Computed values

Formula & Space group & Case & Theory & Remark & Result & measured \\
\hline
CuCl & I41/amd & - & PBEsol & - & lowest optical phonon frequency at Γ (imaginary shown as negative) -73.16 cm⁻¹ & - \\
Hf1 Se3 Sr1 & Pm3̄m & - & LAK & - & lowest optical phonon frequency at Γ (imaginary shown as negative) -68.50 cm⁻¹ & - \\
Ta4NbCr3C4 & Pm & - & MACE-MPA-0 (machine-learned potential) & - & lowest optical phonon frequency at Γ (imaginary shown as negative) 71.00 cm⁻¹ & - \\
B2 Hf1 & P6/mmm & using the TaB₂ cell parameters & PBE & - & lowest optical phonon frequency at Γ (imaginary shown as negative) 497.9 cm⁻¹ & - \\
Ga2AlP3 & P3m1 & - & PBEsol & - & lowest optical phonon frequency at Γ (imaginary shown as negative) 74.05 cm⁻¹ & - \\
ordered Ga₀.₅Al₀.₅Sb & R3m & +3.38% shear, axes [11̄00] and [112̄0] & PBEsol & - & lowest optical phonon frequency at Γ (imaginary shown as negative) 42.91 cm⁻¹ & - \\
S1 Te2 Zn3 & P3m1 & - & PET-OMAD-S+D3(BJ) (machine-learned potential) & - & lowest optical phonon frequency at Γ (imaginary shown as negative) 35.26 cm⁻¹ & - \\
MgSiP2 & P3m1 & - & PBE & - & lowest optical phonon frequency at Γ (imaginary shown as negative) 77.12 cm⁻¹ & - \\
WMo3S6Se2 & P-6m2 & - & PET-OMat-S+D3(BJ) (machine-learned potential) & - & lowest optical phonon frequency at Γ (imaginary shown as negative) 17.71 cm⁻¹ & - \\
BaCaF2Cl2 & P4mm & +1.6% uniaxial strain along [001], other dimensions held & LDA & - & lowest optical phonon frequency at Γ (imaginary shown as negative) 100.5 cm⁻¹; average high-frequency dielectric constant 3.205; polarization-averaged long-wavelength refractive index 1.790; Δn (ne − no) -0.022 & - \\
ordered Hf₀.₅Zr₀.₅Se₂ & P4̄m2 & - & LDA & doubtful & lowest optical phonon frequency at Γ (imaginary shown as negative) -63.32 cm⁻¹ & - \\
O2 Sn1 Zn1 & P3m1 & - & r²SCAN & - & lowest optical phonon frequency at Γ (imaginary shown as negative) 57.85 cm⁻¹ & - \\
ZrO2 & P42/nmc & +0.75% biaxial strain in the (110) plane & PBE & - & lowest optical phonon frequency at Γ (imaginary shown as negative) 57.78 cm⁻¹; average high-frequency dielectric constant 5.468; polarization-averaged long-wavelength refractive index 2.338 & ZrO2 (tetragonal, P42/nmc): refractive index 2.05 (film, visible region, approximate); unstrained ZrO2 (tetragonal, P42/nmc): electronic permittivity 4.9 (average over directions) \\
cubic perovskite PbMoO₃ & - & - & PET-OMat-S (machine-learned potential) & - & lowest optical phonon frequency at Γ (imaginary shown as negative) -81.29 cm⁻¹ & - \\
Al2 Co1 Cu1 & Fm3̄m & - & PET-OMat-S (machine-learned potential) & - & lowest optical phonon frequency at Γ (imaginary shown as negative) 151.2 cm⁻¹ & - \\
antiperovskite Ca₃PbO & Pm3̄m & uniaxially strained by +2% along [110], zero transverse strain & r²SCAN & - & lowest optical phonon frequency at Γ (imaginary shown as negative) 89.42 cm⁻¹ & - \\
As1 Ga1 In3 N3 & P3m1 & +3% shear, axes [0001] and [112̄0] & GFN1-xTB (tight binding) & - & lowest optical phonon frequency at Γ (imaginary shown as negative) 23.76 cm⁻¹ & - \\
Co3 Ta1 & Pm3̄m & using the TaRu₃ cell parameters & MACE-MPA-0 (machine-learned potential) & - & lowest optical phonon frequency at Γ (imaginary shown as negative) 96.23 cm⁻¹ & - \\
O3 Y2 & P6/mmm & - & PBEsol & - & lowest optical phonon frequency at Γ (imaginary shown as negative) 134.7 cm⁻¹; average high-frequency dielectric constant 3.533; polarization-averaged long-wavelength refractive index 1.879; Δn (ne − no) 0.271 & O3 Y2 (Ia-3): electronic permittivity 3.64; O3 Y2 (bixbyite, Ia-3): refractive index 1.91 (at 589 nm) \\
Se1 Ta1 Te1 & - & two-dimensional structure & PBE & - & lowest optical phonon frequency at Γ (imaginary shown as negative) 105.9 cm⁻¹ & - \\
Eu1 Ga1 Ni2 Si1 & I4mm & - & PET-OMat-S (machine-learned potential) & - & lowest optical phonon frequency at Γ (imaginary shown as negative) 101.3 cm⁻¹ & - \\
Ga1 In2 Sb3 & I4̄m2 & - & PET-MAD-S 1.6 (machine-learned potential) & - & lowest optical phonon frequency at Γ (imaginary shown as negative) 45.98 cm⁻¹ & - \\
Hg1 Mg2 Se1 Te2 & I4̄m2 & (001) in-plane biaxial strain of +3.6%, no out-of-plane cell relaxation & PET-MAD-S 1.6 (machine-learned potential) & - & lowest optical phonon frequency at Γ (imaginary shown as negative) 36.71 cm⁻¹ & - \\
Al1 Ga1 In1 P3 & P3m1 & - & PET-OMAD-S (machine-learned potential) & - & lowest optical phonon frequency at Γ (imaginary shown as negative) 37.55 cm⁻¹ & - \\
Sb2 Se2 Te1 & R3̄m & uniaxially strained by -1.5% along [11̄00], zero transverse strain & PBE+D3(BJ) & - & lowest optical phonon frequency at Γ (imaginary shown as negative) 58.78 cm⁻¹ & - \\
Mg1 O4 Sn3 & Cm & [001] axis strained uniaxially by +1.2% & SevenNet-l3i5+D3(BJ) (machine-learned potential) & doubtful: it relaxed to a cell whose proportions differ from the given one's by over 8% & lowest optical phonon frequency at Γ (imaginary shown as negative) -61.21 cm⁻¹ & - \\
Al1 As1 Ga1 P1 & Pmm2 & uniaxially strained by -2.4% along [010], zero transverse strain & PBEsol & - & lowest optical phonon frequency at Γ (imaginary shown as negative) 90.72 cm⁻¹ & - \\
litharge (PbO) & - & under biaxial strain of -0.5% in the (001) plane & PBE+D3(BJ) & - & lowest optical phonon frequency at Γ (imaginary shown as negative) 81.48 cm⁻¹ & - \\
Mo1 N3 Ta1 W1 & R3 & (0001) in-plane biaxial strain of +1.5%, no out-of-plane cell relaxation & PET-MAD-S 1.6 (machine-learned potential) & - & lowest optical phonon frequency at Γ (imaginary shown as negative) 147.3 cm⁻¹ & - \\
B2 NiAl & Pm3̄m & [111] axis strained uniaxially by -1% & PBEsol & - & lowest optical phonon frequency at Γ (imaginary shown as negative) 301.1 cm⁻¹ & - \\
Ge2 Si1 & I4̄m2 & under biaxial strain of +1% in the (110) plane & PET-MAD-S 1.6 (machine-learned potential) & - & lowest optical phonon frequency at Γ (imaginary shown as negative) 85.34 cm⁻¹ & - \\
Cd2SnMgO4 & P4mm & - & PBE & - & lowest optical phonon frequency at Γ (imaginary shown as negative) -174.8 cm⁻¹ & - \\